Calculated properties

Q: What does r2SCAN give for intermetallic Ti4Co16CuNi3 [P-43m, #215] (remark: doubtful)?
A: The volume is 12 Å³/atom.

Task: estimate the PET-OMAD-S (machine-learned potential) result for the strontium zinc arsenide SrZn2As2 [I4/mmm, #139].
Answer: volume 21 Å³/atom

Task: estimate the r2SCAN result for intermetallic SrLa2Cu6 [P6/mmm, #191].
Answer: volume 21 Å³/atom

Task: estimate the LDA result for Mo4Se3Te5 [Cm, #8].
Answer: volume 22 Å³/atom

Task: estimate the SevenNet-0 (machine-learned potential) result for Ba2AuO2Cl [R-3m, #166].
Answer: volume 27 Å³/atom

Task: estimate the PBEsol result for LaPrNi4In2 [C2/m].
Answer: volume 18 Å³/atom

Q: What does rev-vdW-DF2 give for Sb2AsTeSe [C2/m, #12]?
A: The volume is 28 Å³/atom.

Q: What does r2SCAN give for the lithium calcium gallium nitride LiCaGaN2 [P21/c, #14]?
A: The volume is 12 Å³/atom.

Q: What does MACE-MPA-0 (machine-learned potential) give for the barium yttrium sulfide BaY2S3 [P-3m1, #164]?
A: The volume is 25 Å³/atom.

Task: estimate the PET-OMat-S (machine-learned potential) result for BaCa [P4/nmm] (remark: doubtful: it relaxed to a cell whose proportions differ from the given one's by over 8%).
Answer: volume 53 Å³/atom

Task: estimate the Stillinger-Weber (force field) result for the mercury zinc cadmium sulfide HgZnCd2S4 [Amm2, #38].
Answer: volume 24 Å³/atom

Task: estimate the r2SCAN result for the barium strontium iron oxide Ba2SrFe3O9 [P-3m1, #164].
Answer: volume 12 Å³/atom